When cubic Y$_{2}$Pd$_{6}$Si in #225 is calculated with r2SCAN meta-GGA, the plasma frequency is 2.76 eV, the rms Fermi velocity is 3.55 ×10⁵ m/s and the resistivity times mean free path is 30.0 ×10⁻¹⁶ Ω m².

We ran r2SCAN+rVV10 on orthorhombic Cs$_{2}$Bi$_{3}$ in #69 and found that its plasma frequency is 0.47 eV, its rms Fermi velocity is 3.05 ×10⁵ m/s, its resistivity times mean free path is 705 ×10⁻¹⁶ Ω m², its lowest plasma frequency is 0.32 eV, its highest plasma frequency is 0.67 eV and its resistivity times mean free path along best axis is 373 ×10⁻¹⁶ Ω m².

When tetragonal La$_{2}$Au$_{4}$Ga$_{3}$Sb in #115 is calculated with r2SCAN meta-GGA, the plasma frequency is 4.32 eV, the rms Fermi velocity is 6.10 ×10⁵ m/s, the resistivity times mean free path is 17.4 ×10⁻¹⁶ Ω m², the lowest plasma frequency is 3.20 eV, the highest plasma frequency is 4.78 eV and the resistivity times mean free path along best axis is 14.4 ×10⁻¹⁶ Ω m².

When orthorhombic MgZnAl$_{4}$ in #36 is calculated with r2SCAN meta-GGA, the plasma frequency is 9.06 eV, the rms Fermi velocity is 11.8 ×10⁵ m/s, the resistivity times mean free path is 7.53 ×10⁻¹⁶ Ω m², the lowest plasma frequency is 8.50 eV, the highest plasma frequency is 9.46 eV and the resistivity times mean free path along best axis is 6.83 ×10⁻¹⁶ Ω m².